Calculated properties

monoclinic K2SrThS4 in P2/m, monoclinic, neutral V_K (site 2 of 2), 48-atom supercell, referenced to the pure elements / r2SCAN / defect formation enthalpy ΔH_f 4.3 eV
orthorhombic B2NP (110) in Pmc21, orthorhombic, d_slab = 5.0 Å / HSE06 / electron affinity (EA) 2.7 eV
orthorhombic HfCo6Zn5 (010) in Cmmm, orthorhombic, d_slab = 18.2 Å / PBEsol / average distance from each atom to its closest neighbor 2.451 angstrom / slab thickness d between the centres of the outermost atoms 16.44 angstrom / min. internuclear distance 2.421 angstrom
orthorhombic Au3Cu2In in Cmmm, orthorhombic / MACE-MPA-0 (machine-learned potential) / formation enthalpy -0.1 eV/atom